DFT results

Crystal & Case & Functional & Remark & E$_{A}$ (Arrhenius) for volatile product desorption at 250 °C [eV] & log10 k$_{des}$ (k$_{des}$ in s⁻¹) for the gaseous product at 250 °C \\
\hline
a-SiO$_{2}$ (4.1 OH/nm²) & reaction O-H* + CoCp2 → O-Co(C5H5)* + CpH (CoCp2 = bis(cyclopentadienyl)cobalt) at a full inhibitor layer of (dimethylamino)trimethylsilane (bound by SiMe3(NMe2) + H* → SiC3H9* + C2H7N; 2.8 per nm²), less one molecule per cell,, 1.45 nm² cell, gas at 10 Pa & transition-state theory on HSE06-D3(BJ)//r2SCAN+rVV10 & not checked against measurements; its electronic state is in doubt; one patch of a glass that a learned potential made; the slab has a lower form; with estimated vibrations & 0.61 & 12.8 \\
a-HfO$_{2}$ (6.7 OH/nm²) & reaction O-H* + Si(nPr)(OMe)3 → O-Si(nPr)(OMe)2* + MeOH (Si(nPr)(OMe)3 = trimethoxy(propyl)silane), 1.19 nm² cell, gas at 10 Pa & transition-state theory on ωB97M-V//r2SCAN+rVV10 & not checked against measurements; one patch of a glass that a learned potential made; other bonds change too & 0.73 & 10.4 \\